Relaxed structures from a DFT study of these cases:
- an O vacancy with added N near the interface of Al2O3 on In0.5Ga0.5As(110)
- an O vacancy near the interface of Al2O3 on In0.5Ga0.5As(110)

They can include metastable forms and reference structures, such as a clean host or a free molecule. Learned potentials proposed many of the starting structures, and made any amorphous part.

A periodic cell (Al60As54Ga30H4In24NO89, net moment 1 μB), relaxed in r2SCAN:
262
Lattice="11.849 0 0 0 12.4576 0 0.4713 -0.3127 30.4117" pbc="T T T"
As 1.643 4.101 0.165
As 1.623 8.21 0.214
As 7.366 8.271 0.188
As 1.625 12.4 0.334
As 7.825 4.161 0.445
Ga 3.087 6.164 0.507
Ga 9.081 1.918 0.652
Ga 8.908 6.472 0.676
Ga 8.942 10.049 0.726
As 7.732 12.292 0.81
Ga 2.739 2.062 0.889
Ga 2.722 10.27 0.871
H 8.533 12.307 2.096
In 0.219 4.101 2.379
In 6.117 4.138 2.511
In 0.277 8.196 2.471
In 6.061 8.181 2.478
In 0.165 12.33 2.523
As 4.452 2.087 2.637
As 4.432 6.135 2.6
As 10.438 6.178 2.581
As 10.48 2.004 2.654
As 4.403 10.221 2.654
As 10.44 10.216 2.655
In 5.84 12.366 2.713
As 1.688 4.069 4.602
As 7.657 4.053 4.643
As 7.624 8.186 4.609
Ga 3.063 2.006 4.715
Ga 8.995 1.964 4.678
Ga 3.122 6.105 4.682
Ga 9.032 6.135 4.658
As 1.736 8.17 4.664
Ga 3.067 10.256 4.745
Ga 8.988 10.258 4.67
As 1.728 12.349 4.653
As 7.595 12.344 4.694
In 0.105 4.02 6.697
In 6.059 4.024 6.742
As 10.362 6.099 6.748
In 0.112 8.173 6.727
In 6.044 8.161 6.716
As 10.364 10.257 6.719
In 0.118 12.333 6.722
As 10.355 1.939 6.754
As 4.434 1.961 6.781
As 4.444 6.086 6.76
As 4.449 10.245 6.792
In 6.033 12.337 6.806
Ga 3.052 1.942 8.849
Ga 9.004 1.924 8.849
As 1.667 4.002 8.816
As 7.646 3.999 8.838
Ga 3.046 6.074 8.802
Ga 9.006 6.082 8.833
As 1.681 8.155 8.841
As 7.643 8.156 8.799
Ga 3.059 10.226 8.848
Ga 9.003 10.237 8.78
As 1.7 12.311 8.817
As 7.634 12.31 8.873
As 4.45 6.045 10.826
As 10.338 10.221 10.844
As 4.427 1.907 10.921
In 6.041 3.968 10.92
In 11.943 3.971 10.932
As 10.346 6.06 10.932
In 6.036 8.123 10.874
As 4.446 10.199 10.901
In 11.956 12.295 10.9
As 10.329 1.899 10.954
In 11.947 8.146 10.954
In 6.02 12.293 10.954
Ga 8.893 10.211 12.847
Ga 3.13 6.038 12.889
As 1.767 12.255 12.948
Ga 3.107 1.891 13.027
Ga 8.931 1.866 13.037
As 1.755 3.971 12.977
Ga 8.942 6.043 12.987
As 1.75 8.107 13.012
As 7.558 8.116 13
Ga 3.135 10.188 12.998
As 7.578 3.965 13.05
As 7.523 12.269 13.094
As 10.369 10.053 14.75
In 11.844 12.181 14.849
As 10.434 1.867 15.02
In 12.002 3.92 15.043
As 4.402 6.017 14.992
As 10.361 5.96 15.014
In 12.007 7.987 15.122
In 5.965 8.112 15.121
As 4.447 1.863 15.171
In 6.02 3.935 15.193
As 4.347 10.191 15.167
In 6.155 12.251 15.42
Ga 2.475 6.243 16.533
Ga 2.478 10.076 16.887
Ga 9.137 10.139 16.851
As 1.531 -0.105 17.007
Ga 2.82 1.97 17.025
As 7.933 3.693 17.044
Ga 8.98 5.915 17.059
As 7.628 8.002 17.16
As 1.454 4.125 17.327
Ga 9.638 1.636 17.381
As 7.906 12.248 17.411
As 0.396 8.717 17.638
O 3.279 6.72 18.222
H 3.322 9.427 18.182
N 10.653 9.845 18.152
H 7.194 3.776 18.373
O 10.787 2.831 18.487
O 3.42 1.478 18.902
O 9.95 5.537 18.863
O 10.504 0.498 19.005
O 4.923 4.147 19.049
Al 11.323 4.448 19.117
Al 11.094 11.361 19.143
Al 2.138 0.182 19.338
Al 3.721 5.389 19.302
Al 3.816 8.033 19.32
O 5.246 9.129 19.493
Al 7.093 8.511 19.562
O 8.142 9.928 19.604
Al 9.823 9.119 19.697
O 0.855 11.269 19.832
O 8.805 7.71 19.875
Al 11.185 1.845 19.974
Al 4.01 2.769 19.962
O 6.322 11.628 20.056
O 2.768 4.162 20.207
O 3.28 11.302 20.199
O 1.13 1.428 20.277
Al 6.215 4.103 20.282
Al 8.99 6.075 20.255
O 4.553 6.649 20.274
Al 4.935 10.649 20.343
O 5.926 2.373 20.359
O 0.691 5.743 20.4
O 2.316 8.411 20.361
O 7.327 5.46 20.468
Al 1.955 10.148 20.57
Al 6.341 0.752 20.732
O 11.29 8.556 20.741
O 10.129 10.792 20.706
Al 8.153 11.261 20.69
O 10.963 3.639 20.762
Al 0.82 7.438 20.884
O 8.078 0.602 21.07
O 6.716 8.021 21.329
Al 1.657 4.671 21.482
Al 5.874 6.427 21.467
O 10.684 1.221 21.677
O 3.564 2.204 21.652
Al 1.877 1.849 21.804
O 5.383 4.605 21.796
O 9.823 5.977 21.873
Al 11.202 10.006 21.967
O 5.273 0.469 22.054
O 5.02 10.232 22.104
Al 9.027 1.463 22.222
O 1.219 10.021 22.171
Al 10.221 4.255 22.25
O 7.802 10.54 22.341
O 1.159 3.259 22.53
Al 6.508 9.295 22.516
O 8.761 3.194 22.609
O 2.631 5.5 22.693
O 0.59 7.117 22.708
O 1.44 0.551 22.956
Al 4.841 2.024 22.972
Al 10.647 7.218 22.977
Al 11.491 0.471 23.053
O 5.158 6.689 23.055
O 10.44 8.943 23.191
Al 4.792 11.659 23.225
Al 4.339 5.094 23.273
O 11.047 11.297 23.29
O 8.949 0.493 23.702
O 11.147 4.434 23.726
Al 1.987 9.717 23.726
O 2.906 8.236 23.832
O 6.469 2.02 23.875
Al 1.981 6.675 23.899
Al 7.988 11.426 23.905
O 4.301 3.48 24.003
O 4.114 0.786 24.134
Al 7.612 3.357 24.106
O 6.195 8.764 24.148
O 3.239 10.945 24.129
O 6.292 11.737 24.175
Al 0.483 3.048 24.302
O 11.198 1.609 24.362
Al 4.558 7.705 24.357
Al 2.375 0.619 24.479
O 6.922 4.809 24.64
O 10.157 6.77 24.612
Al 10.736 10.095 24.596
O 2.09 2.294 24.949
O 3.654 6.077 24.877
O 0.716 9.745 24.917
O 8.882 10.335 24.947
Al 9.516 1.329 25.226
Al 6.033 0.719 25.263
O 8.839 2.977 25.344
Al 11.262 5.396 25.256
O 0.943 6.446 25.389
Al 3.723 2.861 25.549
O 12.114 3.895 25.86
Al 6.585 8.563 25.874
O 2.086 -0.142 26.033
O 7.741 0.539 25.963
Al 3.355 11.08 25.964
O 7.555 7.066 26.058
Al 9.306 7.09 26.146
O 4.846 8.245 26.082
O 5.027 1.858 26.32
Al 6.873 5.37 26.277
O 4.96 11.533 26.298
O 10.79 10.374 26.373
Al 3.815 5.673 26.614
O 3.021 4.052 26.717
O 10.232 5.709 26.759
O 2.546 9.768 26.817
Al 0.675 10 26.768
Al 9.002 10.156 26.777
O 10.113 1.474 26.873
O 7.159 9.874 26.907
Al 9.009 3.107 27.149
O 5.401 5.514 27.078
Al 1.212 6.871 27.138
Al 1.353 3.723 27.249
O 9.473 8.425 27.282
O 2.932 7.021 27.413
O 7.756 4.367 27.475
Al 3.773 8.619 27.483
O 12.176 8.329 27.583
Al 7.939 0.399 27.727
Al 5.783 10.789 27.681
Al 1.782 0.376 27.8
O 0.967 2.027 27.809
O 0.777 5.324 27.953
O 0.52 11.516 27.955
O 9.094 11.522 27.977
Al 4.973 1.271 28.075
Al 11.107 1.909 28.243
O 6.3 -0.064 28.293
O 3.407 0.607 28.264
O 8.068 2.048 28.272
O 10.427 3.56 28.314
Al 10.887 5.261 28.349
O 4.771 9.624 28.459
Al 10.687 8.298 28.621
Al 6.973 3.377 28.847
Al 10.743 11.527 28.787
O 5.447 2.638 29.002
O 10.531 6.65 29.355
O 10.714 0.757 29.503
O 10.597 9.856 29.492
H 4.627 5.86 29.77

A periodic cell (Al60As54Ga30H4In24NO89, charge -1), relaxed in r2SCAN:
262
Lattice="11.849 0 0 0 12.4576 0 0.4713 -0.3127 30.4117" pbc="T T T"
As 1.644 4.104 0.141
As 1.625 8.211 0.181
As 7.362 8.264 0.168
As 1.626 12.405 0.313
As 7.825 4.155 0.437
Ga 3.088 6.166 0.482
Ga 9.078 1.91 0.64
Ga 8.904 6.465 0.659
Ga 8.934 10.042 0.712
Ga 2.738 10.272 0.814
As 7.728 12.288 0.794
Ga 2.747 2.067 0.855
H 8.527 12.299 2.081
In 0.219 4.106 2.356
In 0.274 8.2 2.434
In 6.113 4.141 2.494
In 6.057 8.187 2.457
In 0.165 12.331 2.5
As 10.482 2.007 2.633
As 4.449 2.092 2.61
As 4.429 6.139 2.573
As 10.437 6.181 2.556
As 4.401 10.23 2.612
As 10.438 10.219 2.632
In 5.837 12.374 2.692
As 1.684 4.079 4.575
As 7.655 4.063 4.618
Ga 9.028 6.145 4.631
As 1.735 8.18 4.617
As 7.62 8.197 4.581
Ga 8.984 10.269 4.647
As 1.722 12.358 4.629
Ga 3.057 2.015 4.688
Ga 8.995 1.975 4.655
Ga 3.12 6.114 4.655
Ga 3.065 10.268 4.704
As 7.593 12.358 4.666
As 4.426 1.976 6.749
As 10.351 1.956 6.728
In 6.055 4.036 6.718
In 11.947 4.039 6.672
As 4.444 6.101 6.726
As 10.353 6.116 6.714
In 6.042 8.178 6.693
In 11.95 8.19 6.67
As 4.448 10.264 6.744
As 10.354 10.274 6.691
In 0.112 12.348 6.704
In 6.029 12.357 6.778
Ga 9 1.947 8.829
Ga 3.035 1.964 8.818
As 1.662 4.029 8.781
As 7.634 4.018 8.811
Ga 3.047 6.096 8.771
Ga 8.995 6.102 8.803
As 1.685 8.178 8.755
As 7.633 8.178 8.774
Ga 3.058 10.251 8.802
Ga 8.993 10.262 8.76
As 1.689 12.331 8.795
As 7.625 12.337 8.841
As 4.433 6.074 10.803
As 4.442 10.234 10.846
As 10.332 10.248 10.812
As 4.39 1.942 10.889
As 10.332 1.928 10.923
In 6.018 3.989 10.893
In 11.938 4 10.902
As 10.343 6.084 10.882
In 6.024 8.15 10.859
In 11.946 8.172 10.852
In 5.996 12.343 10.915
In 11.952 12.318 10.896
Ga 8.87 10.272 12.813
Ga 8.921 6.048 12.934
Ga 3.087 6.073 12.865
As 1.723 8.153 12.898
Ga 3.128 10.219 12.946
As 7.516 -0.122 13.027
Ga 3.077 1.924 13.015
Ga 8.949 1.906 13.022
As 1.722 4.005 12.958
As 7.558 3.98 13.011
As 7.577 8.137 12.955
As 1.744 12.278 12.951
In 11.775 8.175 14.82
As 10.213 10.22 14.791
In 11.86 12.219 14.917
As 10.445 1.92 15.023
As 10.318 6.019 14.958
As 4.359 6.063 14.963
As 4.484 10.238 15.033
As 4.435 1.915 15.132
In 11.995 4.002 15.058
In 5.996 8.107 15.083
In 5.997 4.001 15.166
In 6.176 -0.114 15.359
Ga 2.553 6.349 16.637
Ga 2.747 9.925 16.763
Ga 2.81 1.94 17.006
As 7.922 3.757 17.006
Ga 8.943 5.989 17.024
Ga 9.056 10.211 16.981
As 1.67 12.213 16.966
As 1.053 8.189 17.084
As 7.56 8.039 17.184
As 1.492 4.154 17.318
As 7.797 -0.11 17.423
Ga 9.607 1.64 17.383
O 3.542 6.671 18.249
H 3.498 9.494 18.19
N 10.453 9.932 18.193
H 7.147 3.882 18.307
O 10.773 2.829 18.465
O 9.958 5.541 18.85
O 3.416 1.468 18.898
O 10.511 0.505 18.997
O 4.973 4.127 19.109
Al 11.323 4.438 19.07
Al 11.032 11.332 19.127
Al 2.121 0.155 19.315
Al 3.804 5.379 19.389
Al 3.857 8.009 19.377
Al 7.073 8.482 19.632
O 5.258 9.1 19.6
Al 9.783 9.121 19.658
O 8.071 9.903 19.718
O 0.821 11.257 19.808
O 8.777 7.689 19.868
Al 11.191 1.841 19.955
Al 4.025 2.743 19.962
O 6.299 11.62 20.079
O 2.796 4.151 20.222
Al 9.004 6.063 20.246
O 3.26 11.291 20.224
O 1.134 1.418 20.262
O 2.29 8.41 20.311
O 5.946 2.353 20.407
Al 6.243 4.074 20.355
O 0.719 5.752 20.415
O 4.54 6.642 20.424
Al 4.921 10.648 20.384
O 7.35 5.429 20.524
Al 1.92 10.145 20.547
O 10.986 3.637 20.739
O 11.272 8.553 20.739
Al 6.351 0.728 20.75
O 10.092 10.821 20.787
Al 8.186 11.236 20.772
Al 0.808 7.444 20.888
O 8.083 0.581 21.098
O 6.739 7.985 21.418
Al 1.669 4.667 21.48
Al 5.906 6.4 21.555
O 10.7 1.226 21.681
O 3.572 2.187 21.655
Al 1.883 1.834 21.789
O 5.409 4.576 21.864
O 9.844 5.97 21.866
Al 11.179 9.998 21.97
O 5.291 0.465 22.091
Al 9.045 1.453 22.225
Al 10.248 4.249 22.229
O 1.208 10.003 22.163
O 5.013 10.233 22.151
O 7.783 10.542 22.416
O 1.174 3.246 22.527
O 8.783 3.188 22.603
Al 6.5 9.292 22.56
O 2.63 5.489 22.713
O 0.593 7.127 22.721
O 1.451 0.541 22.951
Al 11.506 0.457 23.046
Al 4.845 2.029 22.972
Al 10.646 7.217 22.973
O 5.186 6.652 23.145
O 10.434 8.938 23.212
Al 4.326 5.08 23.31
O 11.065 11.291 23.323
Al 4.796 11.666 23.26
O 8.955 0.493 23.715
O 11.16 4.42 23.717
Al 1.975 9.712 23.718
O 2.909 8.236 23.849
O 6.483 2.042 23.882
Al 1.975 6.672 23.909
O 4.298 3.468 24.032
Al 7.98 11.437 23.957
Al 7.648 3.365 24.095
O 3.206 10.965 24.138
O 4.12 0.798 24.156
O 6.165 8.774 24.196
O 6.283 11.754 24.23
Al 0.499 3.035 24.293
O 11.214 1.598 24.358
Al 4.548 7.694 24.401
Al 2.38 0.585 24.481
O 6.967 4.81 24.646
O 10.149 6.75 24.606
Al 10.738 10.088 24.613
O 3.619 6.069 24.907
O 0.72 9.73 24.931
O 2.085 2.264 24.961
O 8.881 10.336 24.98
Al 6.073 0.78 25.245
Al 9.551 1.329 25.221
Al 11.258 5.379 25.248
O 8.862 2.971 25.345
O 0.93 6.438 25.395
Al 3.716 2.824 25.561
O 12.115 3.88 25.855
Al 6.572 8.548 25.911
O 7.752 0.544 25.968
Al 3.325 11.044 25.979
O 2.079 -0.158 26.05
O 7.547 7.052 26.077
Al 9.3 7.07 26.139
O 4.84 8.208 26.135
O 5.044 1.842 26.335
Al 6.878 5.352 26.281
O 4.922 11.444 26.342
O 10.791 10.348 26.396
Al 3.806 5.646 26.632
O 3.019 4.02 26.731
O 10.224 5.687 26.754
O 2.533 9.733 26.848
Al 0.672 9.974 26.782
Al 8.998 10.133 26.797
O 10.125 1.459 26.875
O 7.155 9.849 26.949
Al 9.012 3.086 27.15
O 5.398 5.465 27.072
Al 1.208 6.85 27.141
Al 1.347 3.703 27.247
O 9.469 8.399 27.284
O 2.925 6.99 27.44
O 7.758 4.344 27.478
Al 3.762 8.593 27.529
O 12.169 8.303 27.591
Al 7.932 0.378 27.729
Al 5.764 10.752 27.716
Al 1.781 0.361 27.812
O 0.965 2.011 27.817
O 0.769 5.303 27.952
O 0.52 11.497 27.963
O 9.091 11.508 27.983
Al 4.98 1.248 28.081
Al 11.109 1.893 28.248
O 6.296 -0.09 28.3
O 3.405 0.615 28.272
O 8.071 2.026 28.275
O 10.424 3.542 28.318
Al 10.881 5.242 28.342
O 4.762 9.587 28.523
Al 10.68 8.277 28.619
Al 6.976 3.357 28.847
Al 10.743 11.511 28.781
O 5.454 2.611 29.017
O 10.526 6.629 29.353
O 10.714 0.74 29.504
O 10.593 9.839 29.485
H 4.629 5.861 29.746

A periodic cell (Al60As54Ga30H4In24NO89, net moment 1 μB), relaxed in r2SCAN:
262
Lattice="11.849 0 0 0 12.4576 0 0.4713 -0.3127 30.4117" pbc="T T T"
As 1.574 4.034 0.172
As 1.563 8.145 0.221
As 7.353 8.233 0.163
As 7.825 4.107 0.396
As 1.522 12.306 0.368
Ga 3.023 6.096 0.504
Ga 9.085 1.873 0.607
Ga 8.895 6.427 0.646
Ga 8.915 10.033 0.703
As 7.709 12.266 0.792
Ga 2.627 1.969 0.894
Ga 2.663 10.205 0.877
H 8.482 12.283 2.094
In 0.155 4.062 2.383
In 6.071 4.084 2.445
In 6.024 8.138 2.443
In 0.21 8.153 2.465
As 4.385 2.045 2.605
As 4.39 6.089 2.581
As 10.378 6.136 2.585
As 4.364 10.177 2.633
In 0.092 12.275 2.556
As 10.425 1.962 2.652
As 10.372 10.168 2.666
In 5.786 12.334 2.678
As 1.629 4.044 4.597
As 7.578 4.023 4.609
Ga 8.954 6.104 4.644
As 1.683 8.143 4.639
As 7.548 8.153 4.6
Ga 8.921 1.94 4.663
Ga 3.003 1.981 4.696
Ga 3.07 6.076 4.666
Ga 3.014 10.231 4.715
Ga 8.906 10.226 4.664
As 1.671 12.322 4.658
As 7.524 12.32 4.675
In 5.984 4.008 6.712
In 11.876 4.01 6.682
As 10.279 6.084 6.734
In 5.967 8.143 6.705
In 11.878 8.158 6.675
As 10.279 10.242 6.713
In 11.881 12.321 6.703
As 4.356 1.95 6.772
As 10.274 1.93 6.752
As 4.369 6.068 6.759
As 4.382 10.234 6.761
In 5.957 12.331 6.782
Ga 2.954 1.946 8.83
As 1.576 4.006 8.809
As 7.554 3.998 8.822
Ga 2.961 6.074 8.799
Ga 8.915 6.08 8.817
As 1.598 8.156 8.776
As 7.548 8.15 8.801
Ga 2.972 10.229 8.795
Ga 8.907 10.235 8.773
As 1.609 12.312 8.793
Ga 8.917 1.929 8.854
As 7.547 12.317 8.86
As 4.361 10.221 10.833
As 10.232 10.23 10.841
As 4.306 1.937 10.915
In 5.937 3.981 10.896
In 11.847 3.99 10.921
As 4.336 6.053 10.85
As 10.243 6.066 10.915
In 5.929 8.128 10.875
In 11.847 8.15 10.861
In 5.909 12.334 10.921
In 11.847 12.305 10.86
As 10.235 1.917 10.981
Ga 8.755 10.251 12.828
Ga 3.006 6.061 12.925
As 1.633 8.133 12.905
Ga 3.033 10.19 12.9
As 1.669 12.275 12.892
Ga 2.973 1.934 13.018
As 1.606 4 13.005
As 7.456 3.978 13.043
Ga 8.826 6.053 12.968
As 7.464 8.124 12.995
As 7.403 -0.129 13.072
Ga 8.823 1.904 13.07
As 10.154 10.223 14.775
In 11.767 12.268 14.799
In 11.757 8.184 14.876
As 4.279 6.043 15.041
As 10.215 6.069 15.004
As 4.372 10.189 14.975
As 10.299 1.915 15.144
In 11.847 4.034 15.08
As 4.244 1.938 15.199
In 5.909 3.973 15.2
In 5.93 8.093 15.157
In 5.916 -0.136 15.318
Ga 2.544 6.397 16.775
Ga 2.739 9.971 16.775
As 1.565 12.202 16.883
Ga 9.033 10.014 16.956
Ga 2.615 2.071 17.085
As 7.833 3.761 17.085
Ga 8.885 6 17.098
As 1.052 8.235 17.132
As 7.759 12.194 17.232
As 7.501 8.044 17.299
As 1.265 4.213 17.378
Ga 9.485 1.601 17.528
H 3.556 9.901 18.118
N 10.482 9.926 18.119
H 6.97 3.964 18.314
O 3.515 6.704 18.349
Al 11.545 11.347 18.352
O 10.651 0.37 18.682
O 3.354 1.57 18.81
O 9.878 5.647 18.949
O 10.427 2.782 19.02
Al 11.147 4.391 19.098
O 4.742 4.325 19.2
Al 2.271 0.162 19.294
O 5.707 12.223 19.287
Al 3.932 7.992 19.486
O 5.245 9.13 19.453
Al 3.396 5.469 19.674
Al 7.055 8.692 19.748
Al 10.211 9.161 19.693
O 0.883 11.215 19.684
Al 11.197 1.46 19.945
Al 4.046 2.788 19.928
O 8.842 8.066 19.945
Al 5.173 10.803 20.125
O 6.01 2.493 20.23
O 7.283 10.368 20.168
O 3.337 11.443 20.249
O 1.14 1.303 20.26
O 2.624 3.888 20.292
Al 6.161 4.247 20.266
Al 8.938 6.353 20.313
O 2.489 8.64 20.345
Al 6.372 0.808 20.445
O 1.714 6.103 20.398
O 7.303 5.625 20.474
O 4.467 6.69 20.572
Al 2.05 10.304 20.583
O 11.522 8.548 20.754
O 11.575 4.386 20.853
O 10.044 10.576 20.867
O 8.083 0.53 20.993
Al 1.158 7.607 21.012
Al 8.432 11.215 21.123
Al 1.526 4.638 21.474
O 6.746 8.049 21.468
O 10.58 1.247 21.615
O 3.738 2.123 21.635
Al 5.895 6.472 21.599
Al 2.022 1.866 21.708
O 5.433 4.62 21.849
O 5.522 0.454 21.944
O 9.838 6.181 21.897
Al 11.283 10.033 22.021
O 5.135 10.323 21.951
Al 10.438 4.493 22.213
O 1.28 10.062 22.17
Al 8.735 1.593 22.267
O 1.204 3.146 22.523
O 9.08 3.388 22.51
Al 6.579 9.435 22.572
O 0.692 7.129 22.744
O 7.916 10.638 22.703
Al 5.141 2.036 22.838
O 2.602 5.303 22.846
O 1.553 0.54 22.868
Al 11.577 0.546 22.92
Al 10.752 7.293 23.032
Al 4.865 11.701 23.045
O 6.957 2.24 23.126
O 5.217 6.609 23.212
Al 4.366 5.021 23.304
O 10.569 9 23.276
O 11.125 11.384 23.304
O 11.359 4.585 23.695
Al 2.023 9.715 23.72
O 9.016 0.607 23.779
Al 7.841 3.545 23.916
O 2.937 8.223 23.855
Al 2.053 6.607 23.964
O 4.294 0.78 24.074
O 4.584 3.411 24.057
O 3.27 10.967 24.086
Al 0.681 3.113 24.243
O 6.149 8.802 24.176
O 6.182 11.633 24.201
O 11.409 1.689 24.255
Al 7.948 11.632 24.271
Al 2.504 0.603 24.387
Al 4.583 7.696 24.411
O 7.096 4.877 24.614
O 10.229 6.802 24.645
Al 10.776 10.198 24.648
O 2.236 2.287 24.896
O 3.647 6.067 24.952
O 0.788 9.836 24.953
Al 9.857 1.53 25.058
O 8.946 10.41 25.077
O 8.945 3.025 25.259
Al 11.345 5.424 25.278
Al 5.705 0.281 25.511
Al 3.831 2.827 25.541
O 0.996 6.47 25.456
O 12.197 3.883 25.831
O 7.486 0.255 25.926
Al 6.602 8.571 25.882
Al 3.3 10.973 25.911
O 2.204 -0.109 26.001
O 7.595 7.09 26.066
Al 6.942 5.383 26.248
Al 9.35 7.085 26.16
O 4.875 8.216 26.151
O 4.985 1.71 26.378
O 4.884 11.378 26.41
O 10.842 10.311 26.462
O 3.089 3.995 26.735
Al 3.859 5.63 26.659
O 10.149 1.444 26.77
O 10.278 5.693 26.761
Al 0.711 9.943 26.811
O 2.567 9.699 26.858
Al 9.035 10.109 26.852
O 5.463 5.437 27.049
O 7.159 9.84 26.982
Al 9.023 3.081 27.071
Al 1.407 3.691 27.234
Al 1.262 6.833 27.205
O 9.495 8.384 27.342
O 7.813 4.358 27.438
O 2.982 6.961 27.501
O 12.214 8.285 27.637
Al 3.801 8.562 27.55
Al 7.883 0.324 27.652
Al 1.83 0.374 27.746
O 0.986 1.998 27.762
Al 5.78 10.695 27.815
O 0.581 11.516 27.933
O 0.806 5.266 27.972
O 9.1 11.521 27.982
O 8.035 1.997 28.114
Al 4.958 1.253 28.176
Al 11.123 1.872 28.178
O 6.264 -0.116 28.345
O 10.426 3.51 28.26
Al 10.907 5.209 28.346
O 3.393 0.603 28.393
O 4.762 9.544 28.587
Al 10.72 8.256 28.66
Al 10.779 11.503 28.745
Al 7.006 3.357 28.774
O 5.476 2.651 29.008
O 10.719 0.74 29.45
O 10.55 6.591 29.372
O 10.611 9.844 29.49
H 4.555 5.792 29.759
